According to DD-r2SCANH, neutral interstitial H (H<sub>i</sub>) in SrCa<sub>2</sub>CuF<sub>8</sub> (P-1) (simulation box of 36 atoms) (remark: doubtful) has a calculated width of the largest electronic gap close to E<sub>F</sub> of 4.887 eV.

According to HSE06, a Ni dopant on a Si site (NiSi) (site 3 of 3) in HP2-silicon disulfide (P2<sub>1</sub>/c) (substitution level 1/12) has a calculated width of the largest electronic gap close to E<sub>F</sub> of 1.757 eV and a calculated E<sub>LUMO</sub> − E<sub>HOMO</sub> of 1.757 eV.